{"compound": "Hf4Pd3Rh", "space_group": "Pm", "method": "MS-PBEl", "density of states N(E) averaged over approximately EF ± 0.4 eV [states/eV per atom]": 0.730}